Simulation summary

Crystal & Method & Remark & 0 K thermochemical threshold energy [eV] \\
\hline
gas-phase ion-pair formation e⁻ + ZrCpF3 → ZrF3⁺ + Cp⁻ + e⁻ & r2SCAN-D4//ωB97X-D3(BJ) & not checked against measurements & 10.18 \\